crystal  space group  system  theory  remark  result
trigonal NbWMoSe6  P3m1, #156  -  rVV10  without LO-TO splitting  highest-frequency Γ mode without LO–TO splitting 318 1/cm
cubic ordered Hf0.5Zr0.5Fe2  F-43m, #216  uniaxially strained by +2% along [001]  DFT-LDA  -  theoretical bandgap energy 0.00 eV